Calculated properties

## ordered GeS0.5Se0.5, 2D slab, biaxial in-plane strain ε = -1.2%
LDA results
remark: doubtful
VBM depth below vacuum: 4.7 eV

## SrCu2N2 (space group P2/m), -1.5% biaxial strain in the (010) plane
PBEsol results
a: 3.995 Å
b: 3.338 Å
lattice constant c: 5.310 Å
calculated density: 6.021 g/cc
average nearest-neighbor distance ⟨d_NN⟩: 2.022 Å
distance from nitrogen to the closest atom in its first coordination shell: 1.826 Å